amorphous GaZnO_x (Ga/Zn = 1/5), O atom (bonded to 4 Zn at 1.94 to 2.07 Å), defect-free, melt-quenched sample 4
functional: DFT (r2SCAN)
remark: such values missed their lab check; a learned potential made the glass
¹⁷O QCC (C_Q): -1.60 MHz
quadrupolar asymmetry: 0.31

amorphous In-Ga-Zn-O (In:Ga:Zn = 2:1:2), O atom (bonded to 1 In, 1 Ga and 1 Zn; 3.49 Å from the defect) at an O vacancy (charge +2; the missing O was bonded to 3 In and 1 Zn; nearest metals Zn at 2.0 Å, In at 2.2 Å, In at 2.6 Å, Zn at 2.8 Å and In at 3.2 Å)
functional: HSE06 on r2SCAN geometries
remark: such values missed their lab check; a learned potential made the glass
¹⁷O QCC (C_Q): 5.07 MHz

amorphous InGaO_x (In/Ga = 2/1), O atom (bonded to 3 In and 1 Ga; 3.13 Å from the defect) at an O vacancy holding one H (charge +1; as H on metal; the missing O was bonded to 2 In and 1 Ga; nearest metals Ga at 1.9 Å, In at 2.3 Å, In at 2.6 Å, In at 3.2 Å and In at 3.4 Å)
functional: HSE06 on r2SCAN geometries
remark: such values missed their lab check; a learned potential made the glass
¹⁷O QCC (C_Q): 2.89 MHz

amorphous In-Ga-Zn-O (In:Ga:Zn = 10:1:1), O atom (bonded to 4 In; 3.00 Å from the defect) at interstitial H (charge -1; as a hydroxyl; nearest metals In at 2.7 Å, In at 2.8 Å, Zn at 2.9 Å, In at 3.2 Å and In at 3.3 Å)
functional: HSE06 on r2SCAN geometries
remark: such values missed their lab check; a learned potential made the glass; it may ionize in a larger cell; metals trap two of the electrons, and in HSE06 such forms are almost never as stable as charge +1
¹⁷O QCC (C_Q): 2.91 MHz

amorphous In-Ga-Zn-O (In:Ga:Zn = 1:1:2), O atom (bonded to 3 In and 1 Zn at 1.95 to 2.29 Å), defect-free, melt-quenched sample 7
functional: DFT (r2SCAN)
remark: such values missed their lab check; a learned potential made the glass
¹⁷O QCC (C_Q): 1.97 MHz
quadrupolar asymmetry: 0.20

amorphous In-Zn oxide (In:Zn = 1:3), O atom (bonded to 4 Zn; 2.84 Å from the defect) at an O vacancy with one H 2.2 Å away (charge -1; as H on metal; the missing O was bonded to 1 In and 3 Zn; the metals nearest to the vacant site are Zn at 1.6 Å, In at 1.9 Å, Zn at 2.1 Å, Zn at 2.2 Å and Zn at 3.2 Å)
functional: LAK on r2SCAN geometries
remark: such values missed their lab check; a learned potential made the glass; the structure isn't a minimum in HSE06; it may ionize in a larger cell; metals trap two of the electrons, and in HSE06 such forms are almost never as stable as charge +1
¹⁷O QCC (C_Q): -2.11 MHz

amorphous In-Ga-Zn-O (In:Ga:Zn = 1:3:2), O atom (bonded to 3 Ga; 2.57 Å from the defect) at interstitial H (charge +1; as a hydroxyl; nearest metals Zn at 2.3 Å, In at 2.6 Å, Ga at 2.8 Å, Zn at 2.9 Å and Ga at 2.9 Å)
functional: HSE06 on r2SCAN geometries
remark: such values missed their lab check; a learned potential made the glass; includes a lasting rearrangement of the glass
¹⁷O QCC (C_Q): 5.69 MHz

amorphous In-Ga-Zn-O (In:Ga:Zn = 2:1:1), O atom (bonded to 3 In; to 4 In without the defect; 3.09 Å from the defect) at an O vacancy holding two H (charge 0; as two H on metals; the missing O was bonded to 1 In, 2 Ga and 1 Zn; nearest metals Ga at 1.7 Å, Zn at 1.8 Å, In at 2.2 Å, Ga at 3.1 Å and In at 3.7 Å)
functional: DFT (r2SCAN)
remark: such values missed their lab check; a learned potential made the glass
¹⁷O QCC (C_Q): 3.68 MHz
quadrupolar asymmetry: 0.49